DFT results

Calculations on a Ga atom (bonded to 4 O; 3.95 Å from the defect) at interstitial H (charge +1; as a hydroxyl; nearest metals Zn at 2.4 Å, Ga at 2.5 Å, Ga at 2.5 Å, In at 2.6 Å and In at 3.0 Å) in low-density amorphous InGaZnO4 (5.53 g/cm³) with r²SCAN (remark: not checked against measurements; a learned potential made the glass; without the cell's charged background, about 0.2 eV higher per unit of positive charge; with the core hole its sign may differ) yield an initial-state Ga 1s core-level shift (CLS) from the mean Ga binding energy in the defect-free film of 0.24 eV and an initial-state Ga 1s core-level binding energy shift relative to the same atom in the defect-free structure of 0.03 eV.
Calculations on a Ga atom (bonded to 5 O; 3.46 Å from the defect) at interstitial H (charge -1; as H on metal; nearest metals Ga at 1.5 Å, Ga at 1.9 Å, Ga at 2.9 Å, Ga at 3.2 Å and Ga at 3.3 Å) in amorphous Ga2O3 with r²SCAN (remark: not checked against measurements; a learned potential made the glass; usually not the lowest form at this charge; without the cell's charged background, about 0.2 eV higher per unit of positive charge; with the core hole its sign may differ) yield an initial-state Ga 1s core-level shift (CLS) from the mean Ga binding energy in the defect-free film of -0.59 eV and an initial-state Ga 1s core-level binding energy shift relative to the same atom in the defect-free structure of -0.13 eV.